[DFT (r2SCAN)] Ta4CN (space group P-3m1), (0001) surface: surface energy per unit area = 2.5 J/m^2
[Boltzmann equation in r2SCAN] MgCdZn2O4 (space group I-42m): proportion of κ_L due to wave-like phonon tunnelling at room temperature (Boltzmann equation, r2SCAN) = 1.10 %, κ_ph anisotropy ratio (max/min, 300 K, r2SCAN-BTE) = 1.30, lattice contribution to the thermal conductivity along the least conducting axis at room temperature, calculated by solving the BTE with the r²SCAN functional = 11.83 W/m·K, mean relative spectral width of the phonon modes at room temperature from Boltzmann transport theory at the r²SCAN level = 1.13 %, directionally averaged lattice thermal conductivity κ_L at room temperature from the r2SCAN phonon BTE = 14.21 W/m·K
[r2SCAN, from the optical spectrum] Ta3NbC (space group C2/m): Drude plasma energy ħω_p = 5.15 eV
[Boltzmann equation in r2SCAN+rVV10] BiIn4P3 (space group Amm2): proportion of κ_L due to wave-like phonon tunnelling at room temperature (Boltzmann equation, r2SCAN) = 0.75 %, mean relative spectral width of the phonon modes at room temperature from Boltzmann transport theory at the r²SCAN level = 0.83 %